We ran GGA-PBEsol on the (001) face of nickel niobium oxide NiNbO₄ (P2/c, no. 13) (slab thickness = 7.5 Å) and found that its net magnetic moment μ is 0.2 μB per atom.